Simulation summary

We ran r²SCAN on the (001) surface of RuGa3 (P42/mnm) (ending in RuGa over Ga) and found that its work function is 4.39 eV.
We ran r²SCAN on an Au2P3(010) slab (C2/m) (outermost layer a half-occupied layer of P, subsurface Au) and found that its work function is 5.41 eV.
When a SnMnCo2(110) slab (Fm-3m) (outermost layer SnMnCo2, subsurface SnMnCo2) is calculated with r²SCAN, the work function is 4.48 eV.
When an In3La(110) slab (Pm-3m) (outermost layer 2 In, subsurface LaIn) is calculated with r²SCAN, the work function is 3.97 eV.
We ran r²SCAN on a Cr2InSe4(100) slab (Fd-3m) (outermost layer In, subsurface 2 Se) and found that its work function is 4.28 eV.
We ran r²SCAN on an Al2GaCo3(100) slab (P4/mmm) (outermost layer a half-occupied layer of GaAl2, subsurface 3 Co) and found that its work function is 4.12 eV.
We ran r²SCAN on a L10 PtCo(100) slab (P4/mmm) (outermost layer Co, subsurface Pt) and found that its work function is 4.32 eV.
When a cubic Laves phase Fe2Hf(100) slab (outermost layer 2 Fe, subsurface Hf) is calculated with r²SCAN, the work function is 3.92 eV.